First-principles data

DFT-PBEsol run on NbAlO4 (P2_1, monoclinic) finished: Hill shear modulus = 109.7 GPa, VRH Young's modulus = 283.0 GPa, Poisson's ratio (Voigt–Reuss–Hill average) = 0.290, longitudinal wave speed c_L in a polycrystal = 8.441 km s⁻¹, shear sound speed (polycrystalline) = 4.589 km s⁻¹